{"formula": "hafnium zirconate", "sg": "Pc, #7", "case": "complex of a substitutional W impurity at the Hf site and a H interstitial (W_Hf–H_i), polar orthorhombic phase, Hf and Zr in alternate (001) planes, charge -2, spin 1/2, about C1 symmetry, nucleus: Zr with 7 O at 2.05 to 2.22 Å, 3.44 Å from the atom with the most spin", "xc": "DD-PBE0 on HSE06 geometries", "remark": "not checked against measurements", "⁹¹Zr quadrupole coupling constant CQ [MHz]": -14.1}
{"formula": "monoclinic ZrO2", "sg": "P21/c", "case": "Mg on Zr's site next to interstitial H, charge 0, spin 1/2, about C1 symmetry, nucleus: Zr with 7 O at 2.05 to 2.31 Å, 2.12 Å from the atom with the most spin", "xc": "hybrid DFT (HSE06)", "remark": "this charge is never the stable one", "⁹¹Zr quadrupole coupling constant CQ [MHz]": -21.8, "electric field gradient asymmetry parameter": 0.70, "Voronoi atomic spin population ρ [electrons]": -0.009, "s-projected spin magnetization within the atom's PAW sphere [electrons]": -0.002, "site-projected net spin of p character (PAW sphere) [electrons]": -0.001, "d contribution to the site's PAW-sphere spin magnetisation [electrons]": -0.008}